Computed values

| Compound | Space group | Functional | D(E) averaged from about 0.2 eV below to about 0.2 eV above EF [states/eV per atom] |
|---|---|---|---|
| rhombohedral AlGa3N2As2 | #160 | r2SCAN+D3(BJ) | 0.107 |